Computed values

hybrid DFT (HSE06) predicts that VMgP4O12 in No. 15 has an energy of formation of -2.45 eV per atom. r2SCAN+rVV10 gives Au2SrSe2 in No. 141 an energy of formation of -0.93 eV per atom.